Computed values

When a Cl atom (no bond to the surface; accepting 3 H bonds from O) of reacted SiMe3Cl (split into C3H9Si (on O) and Cl (with no bond to the surface)) on non-crystalline Ta2O5 carrying 4.7 OH per nm² of surface (θ = 0.79 nm⁻²) is calculated with HSE06 ΔSCF on r2SCAN+rVV10 geometries (remark: not checked against measurements; one small patch, and a learned potential made the glass; the surface is metastable, as it has a lower form; other products may be lower), the Cl 2p3/2 XPS chemical shift from Cl bound to Si in gas-phase chlorotrimethylsilane (TMSCl) is -3.31 eV.